First-principles data

| compound | space group | case | theory | V/N [A^3/atom] |
|---|---|---|---|---|
| Ni$_{7}$Hg | Fm-3m | - | optB88-vdW | 12.1 |
| MnIr$_{2}$ | Cmmm | +2.4% uniaxial deformation along [010] | SevenNet-l3i5 (machine-learned potential) | 13.6 |
| Na$_{8}$Se$_{3}$O | Pm-3m | - | PET-OMAD-S (machine-learned potential) | 22.8 |
| MgZn3O4 | Cmmm | -1.2% uniaxial strain along [100] | r²SCAN | 9.6 |